Within DFT-r2SCAN, LaMnAsO6 in P312 (temperature: 300) is found to have a share of the heat-carrying phonons' scattering that is by four-phonon collisions at 300 K by the Boltzmann equation in r2SCAN of 4.6 % and a free path beyond which half of the heat is carried at 300 K by the Boltzmann equation in r2SCAN of 22.6 nm.
Within DFT-HSE06, antifluorite Mg2Ge in Fm-3m is found to have a calculated band gap of 0.52 eV. As measured, it has a band gap of 0.54 eV (antifluorite, 298 K).
AlSi$_3$C$_3$N in Pmn2$_1$ was studied in DFT-HSE06, where its formation energy equals -0.46 eV/atom.
Within HSE06+D3, BaCuAuO$_4$ in C2/m is found to have a formation energy of -1.06 eV/atom.
Within r2SCAN+rVV10 with independent particles and HSE06's gap, at long wavelengths, MgP$_8$Te in P2$_1$/m is found to have a long-wave birefringence by independent particles of 0.640 and a long-wave refractive index by independent particles of 3.03.
Cu$_3$InS$_4$ in I$\bar{4}$2m was studied in DFT-r2SCAN, where its calculated band gap equals 0.00 eV.
aluminium antimonate in I4$_1$md was studied in DFT-r2SCAN, where its mean linear thermal expansion at 300 K in the full quasi-harmonic approximation by r2SCAN equals 4.7 10⁻⁶/K, its share of the positive part of the expansion at 300 K that modes with a negative Grüneisen parameter cancel, by r2SCAN equals 1 % and its ratio of the lattice thermal conductivity to the linear expansion at 300 K in r2SCAN equals 6.18 MW/m.
Within r2SCAN+rVV10, C11H9BN2F4 in P1 is found to have a volume of 9.8 Å³/atom.
Within the Bethe-Salpeter equation for an X-ray absorption spectrum (on r2SCAN's bands), CsCuO$_2$F$_4$ in C2/m is found to have a cross-section at the first peak of the O K edge by the Bethe-Salpeter equation of 6.89 Mb.
Within DFT-r2SCAN, MgSiAs2 in P41212 is found to have a volume of 24.4 Å³/atom.
Ca$_2$Cu$_9$Au in Immm was studied in DFT-r2SCAN, where its phonon-limited resistivity at 300 K along the best direction in r2SCAN equals 4.93 μΩ cm, its ratio of the highest to the lowest resistivity by direction in r2SCAN equals 1.76, its phonon-limited resistivity at 77 K by Ziman's formula in r2SCAN equals 1.16 μΩ cm, its rise of the phonon-limited resistivity with temperature at 300 K in r2SCAN equals 0.356 % per K, its Drude lifetime of the electrons at 300 K in r2SCAN equals 19.1 fs and its plasma energy in r2SCAN equals 6.18 eV.
CeCmO$_4$ in I4$_1$/amd was studied in DFT-HSE06, where its calculated least direct gap equals 1.51 eV.
TaNbRe in I4mm was studied in DFT-PBEsol, where its phonon-limited resistivity at 300 K along the best direction, with spin-orbit coupling equals 4.02 μΩ cm, its ratio of the highest to the lowest resistivity by direction, with spin-orbit coupling equals 1.65, its phonon-limited resistivity at 77 K by Ziman's formula, with spin-orbit coupling equals 0.60 μΩ cm, its rise of the phonon-limited resistivity with temperature at 300 K, with spin-orbit coupling equals 0.372 % per K, its Drude lifetime of the electrons at 300 K, with spin-orbit coupling equals 28.5 fs and its plasma energy in PBEsol, with spin-orbit coupling equals 6.09 eV.
CeHfSbO$_6$ in P312 was studied in DFT-HSE06 (remark: the magnetic order is undecided), where its largest atomic moment equals 0.95 μB, its magnetisation equals 0.09 T and its lead of parallel spins over the best other order equals 0.0 meV per magnetic atom.
Within r2SCAN+rVV10, from the elastic constants, ScSiSe$_3$ in P$\bar{3}$1m is found to have a longitudinal sound speed of a polycrystal of 3.69 km/s, a shear sound speed of a polycrystal of 2.17 km/s and a Debye temperature from the elastic constants of 222 K.
Within r2SCAN+rVV10, Li$_4$ZnP$_2$ in P6$_3$mc is found to have a magnetic moment of 0.00 μB/atom.
Within r2SCAN+D4, W5Se4S6 in R3m is found to have a bulk modulus of 54 GPa.
The (100) surface of Ba4SrSn5O15 in P4/mmm was studied in DFT-r2SCAN, where its surface energy equals 1.22 J/m2.
Within DFT-r2SCAN, CsRbZrTe$_3$ in P2$_1$/c is found to have a density of 4.71 g/cm³, an energy above competing phases of -4 meV/atom and a cohesive energy of 3.58 eV/atom.
Hf$_2$Co$_3$Ni in R$\bar{3}$m was studied in DFT-r2SCAN (remark: with spin-orbit coupling), where its energy above competing phases equals 41 meV/atom.
Li$_{16}$Cu$_3$Ag$_4$AuSb$_8$ in P$\bar{4}$m2 was studied in r2SCAN+rVV10, where its magnetic moment equals 0.00 μB/atom.
Within DFT-r2SCAN, Fe$_4$CoNi in P$\bar{3}$m1 is found to have a magnetic moment of 2.33 μB/atom.
Within DFT-HSE06, Ba$_3$Lu$_2$Y$_2$O$_9$ in R3 (temperature: 300) is found to have a lattice thermal conductivity in its best direction at 300 K by the Boltzmann equation in HSE06 of 1.55 W/(m K), a mean lattice thermal conductivity with one isotope of each element at 300 K by the Boltzmann equation in HSE06 of 1.30 W/(m K), a share of the heat-carrying phonons' scattering that is by four-phonon collisions at 300 K by the Boltzmann equation in HSE06 of 10.4 %, a free path beyond which half of the heat is carried at 300 K by the Boltzmann equation in HSE06 of 6.8 nm, a lattice thermal conductivity along a at 300 K by the Boltzmann equation in HSE06 of 1.18 W/(m K) and a lattice thermal conductivity along b at 300 K by the Boltzmann equation in HSE06 of 1.18 W/(m K).
Be$_2$NiO$_3$ in P4$_2$/mmc (temperature: 300) was studied in Boltzmann equation in the hybrid HSE06, where its mean lattice thermal conductivity at 300 K by the Boltzmann equation in HSE06 equals 129.03 W/(m K), its lattice thermal conductivity in its worst direction at 300 K by the Boltzmann equation in HSE06 equals 52.08 W/(m K), its ratio of the best direction's lattice thermal conductivity to the worst's at 300 K by the Boltzmann equation in HSE06 equals 3.22, its mean width of the phonons, as a share of their frequency, at 300 K by the Boltzmann equation in HSE06 equals 0.22 % and its share of the lattice thermal conductivity that is tunnelling between modes at 300 K by the Boltzmann equation in HSE06 equals 0.25 %.